[r2SCAN+rVV10] shorted metal-ferroelectric-metal structure of Pca2_1 Hf0.5Zr0.5O2(001) with W(110) as top and bottom electrodes, 8 cation planes thick, ordered alloy, bcc W strained to fit the film, abrupt single-domain model, polarization counted from cubic fluorite, with Mo in place of all the outermost cations and 1 O added for each outermost cation at its top interface (remark: not checked against measurements; an energy is sensitive to spin): energy difference between polarization states (up minus down) = -1.12 J m⁻²
[LDA on r2SCAN+rVV10 geometries] shorted MIM capacitor with a wurtzite Al0.67Sc0.33N(0001) dielectric and Mo(110) electrodes, 8 cation planes thick, ordered alloy with zigzag chains of the rarer cation, bcc Mo strained to fit the film, single domain, with Y in place of all the outermost cations at its top interface (remark: not checked against measurements; an interface reacted; an energy is sensitive to spin): energy difference between polarization states (up minus down) = 0.29 J m⁻²
[PBEsol with a finer k-mesh on r2SCAN+rVV10 geometries] a shorted capacitor of polar (Pca21) HfO2 (111) between Ru(0001) electrodes, 6 cation planes thick, hcp Ru strained to fit the film, abrupt single-domain model, polarization counted from cubic fluorite, with 1/2 F added for each outermost cation at its top interface (remark: not checked against measurements): energy difference between polarization states (up minus down) = -0.29 J m⁻²
[PBEsol with a finer k-mesh on r2SCAN+rVV10 geometries] shorted metal-ferroelectric-metal structure of Pca2_1 ZrO2(001) with W(110) as top and bottom electrodes, 8 cation planes thick, bcc W strained to fit the film, abrupt single-domain model, polarization counted from cubic fluorite, with 1/2 F added for each outermost cation at its top interface (remark: not checked against measurements): energy difference between polarization states (up minus down) = -0.08 J m⁻²
[PBEsol with a finer k-mesh on r2SCAN+rVV10 geometries] a shorted capacitor of polar (Pca21) Hf0.5Zr0.5O2 (111) between Ru(0001) electrodes, 6 cation planes thick, ordered alloy, hcp Ru strained to fit the film, abrupt single-domain model, polarization counted from cubic fluorite, with Mg in place of all the outermost cations and 1 O removed for each outermost cation at its top interface (remark: not checked against measurements): energy difference between polarization states (up minus down) = 0.00 J m⁻²
[LDA on r2SCAN+rVV10 geometries] short-circuited Ni/PbZr0.5Ti0.5O3/Ni heterostructure (tetragonal P4mm film, all layers (001)-oriented), 16 cation planes thick, ending in (Zr,Ti)O2 below and PbO above, ordered alloy, fcc Ni strained to fit the film, single domain (remark: not checked against measurements; an interface reacted): energy difference between polarization states (up minus down) = -0.18 J m⁻²
[LDA on r2SCAN+rVV10 geometries] metal-ferroelectric-metal stack of (001)-oriented Pca2_1 Hf0.5Zr0.5O2 and Si-terminated CoSi2(001) at zero bias, 8 cation planes thick, ordered alloy, fluorite-type CoSi2 strained to fit the film, abrupt single-domain model, polarization counted from cubic fluorite, with 1/2 O added and 1/2 H added for each outermost cation at its top interface (remark: not checked against measurements; the electrode is strained by up to 5.1%; an electrode reconstructed): energy difference between polarization states (up minus down) = 0.32 J m⁻²
[LDA on r2SCAN+rVV10 geometries] shorted capacitor of wurtzite Al0.67Sc0.33N (0001) on Pt(111) and under Zr-ended ZrN(111), 8 cation planes thick, ordered alloy with zigzag chains of the rarer cation, fcc Pt and rock-salt ZrN strained to fit the film, abrupt single-domain model (remark: not checked against measurements): energy difference between polarization states (up minus down) = 1.89 J m⁻²
[LDA on r2SCAN+rVV10 geometries] shorted metal-ferroelectric-metal structure of Pca2_1 HfO2(001) with Ti-terminated TiN(111) as top and bottom electrodes, 8 cation planes thick, rock-salt TiN strained to fit the film, abrupt single-domain model, polarization counted from cubic fluorite, with 1/2 O removed for each outermost cation at its top interface (remark: not checked against measurements): energy difference between polarization states (up minus down) = -0.19 J m⁻²